Calculated properties

* cubic Au3 Sb1 Se4 (P-43m, No. 215): SCAN formation energy 0.12 eV atom⁻¹
* monoclinic Ca2 N3 Ta1 (C2/c, No. 15): r2SCAN+SOC formation energy -1.47 eV atom⁻¹
* tetragonal Cu2 Fe1 I4 (I-42m, No. 121): r2SCAN+rVV10 formation energy -0.46 eV atom⁻¹
* rhombohedral C3 Si3 Sn2 (R3m, No. 160): LDA (remark: doubtful: it includes the strain energy of another functional's geometry) formation energy 1.17 eV atom⁻¹
* orthorhombic Ag1 Hf1 Pd3 Zr1 (Imm2, No. 44): r²SCAN formation energy -0.67 eV atom⁻¹
* tetragonal Ca1 La2 Zn3 (P4/mmm, No. 123): LDA formation energy -0.26 eV atom⁻¹
* rhombohedral Al2 As3 In3 P2 (R3m, No. 160): PET-OMat-S+D3(BJ) (machine-learned potential) formation energy -0.26 eV atom⁻¹
* orthorhombic Al2 Ga1 P3 (C222, No. 21): LDA formation energy -0.57 eV atom⁻¹